Computed values

| Crystal | Case | Method | Remark | Result |
|---|---|---|---|---|
| amorphous HfO<sub>2</sub> with 6.7 OH groups/nm² | N atom (in C4H13HfN2O; bonded to 2 C and Hf, and to Hf of the surface) of the adsorbed product of the step O-Hf(NMe2)3* + H2O → O-Hf(NMe2)2(OH)* + HNMe2 (earlier: Hf(NMe2)4 binds at O-H and loses NMe2 as HNMe2), coverage 0.84 per nm² | HSE06 ΔSCF on r2SCAN+rVV10 geometries | its lab check passed, but had no case like this; one small patch, and a learned potential made the glass; the product may have lower forms | N 1s binding energy (referenced to the vacuum level of the adsorbate-free surface, calibrated to one measured line) 402.62 eV |
| α-cristobalite SiO<sub>2</sub>(101) surface with 4.9 single silanol groups per nm² | N atom (in H5N2Si; bonded to 2 H and N; accepting an H bond from O, donating an H bond to O) of the adsorbed product of the step O-SiH3* + N2H4 → O-SiH2(NHNH2)* + H2 (earlier: SiH3(NiPr2) binds at O-H and loses NiPr2 as HNiPr2), coverage 0.61 per nm² | HSE06 ΔSCF on r2SCAN+rVV10 geometries | its lab check passed, but had no case like this; the product may have lower forms | N 1s binding energy (referenced to the vacuum level of the adsorbate-free surface, calibrated to one measured line) 406.32 eV |
| β-Si<sub>3</sub>N<sub>4</sub> (10-10) surface without adsorbates | surface N atom (bonded to 3 Si; 2.0 Å below the adsorbate-free surface's top heavy atom; one of 2 alike) beside intact adsorbed BCl3, coverage 0.76 per nm² | PBEsol ΔSCF on r2SCAN+rVV10 geometries | its lab check passed, but had no case like this; at best metastable, as a reacted form is lower; a bond of the surface opens | N 1s binding energy (referenced to the vacuum level of the adsorbate-free surface, calibrated to one measured line) 403.37 eV; N 1s binding energy shift relative to the substrate peak -0.29 eV |
| bare cubic TaN(100), distorted | N atom (in C12H30N4W; bonded to 2 C and W, and to Ta of the surface) of reacted W(NtBu)2(NMe2)2 (split into C10H24N3W (on N and Ta) and C2H6N (on Ta)), coverage 0.65 per nm² | PBEsol ΔSCF on r2SCAN+rVV10 geometries | its lab check passed, but had no case like this; the thin slab distorts; the surface is metastable, as it has a lower form; the slab is probably too thin, so it may be 0.4 eV off; other products may be lower | N 1s core-level binding energy relative to E<sub>F</sub> (calibrated against one experimental peak) 398.87 eV; N 1s binding energy shift relative to the substrate peak 0.23 eV |